First-principles data

rVV10 predicts that Cd6SSe2Te3 (C222) has a computed width of the largest electronic gap close to E_F of 0.229 eV and a computed highest occupied to lowest unoccupied eigenvalue gap of 0.229 eV.
HSE12 predicts that the CrI3Rb(100) surface (C2/m) (6.8 Å slab) (remark: doubtful: the cell's symmetry or starting geometry may have kept it from a lower structure) has an IP of 4.85 eV.
WC predicts that Co5Ti (Cmmm) has a density of states within about 0.2 eV of the Fermi energy of 0.990 states/eV per atom, a DOS spin polarization near E_F of -46.67 % and a maximum atom-resolved spin moment of 1.409 μB.
DFT (LDA) predicts that AsClSe (P21/m) has a computed band gap of 0.92 eV.
PET-OMat-S (machine-learned potential) gives the point defect V_Na⁰ (site 2 of 2) in BBaNaO3 (C2/m) (48-atom supercell, elemental reference states) an E_f of 2.63 eV.
hybrid DFT (HSE06) gives the Br5K2Sb(001) surface (C2) (15.7 Å slab) a computed band gap of 2.21 eV.
SOGGA11 predicts that the point defect Zr_Hf (10-fold site) in Ga2Hf2Pt (C2/m) (1 in every 12 substituted) (remark: doubtful: it includes the strain energy of another functional's geometry) has a substitutional energy of -0.17 eV.
DFT (r2SCAN) gives Ba2CuPtZn6 (R-3m) an atomic volume of 21.8 A^3/atom.
DFT (PBEsol) predicts that the point defect As_Te (site 2 of 5) in Cd3Hg2Te5 (Cm) (1 in every 15 substituted) (remark: doubtful) has a substitutional energy of 1.12 eV.
r2SCAN+SOC gives the GePd5PtSi2(010) surface (Amm2) (16.7 Å slab) (remark: doubtful: it includes the strain energy of another functional's geometry) a specific surface energy of 1.52 J/m2.
OFR2 gives the point defect Re_Al in AlB2 (P-3m1) (1 in every 18 substituted) (remark: doubtful: it includes the strain energy of another functional's geometry) a substitutional energy of 0.10 eV.
DFT (r2SCAN) predicts that the CrV3(010) surface (Immm) (8.3 Å slab) has a density of states within about 0.2 eV of the Fermi energy of 1.219 states/eV per atom.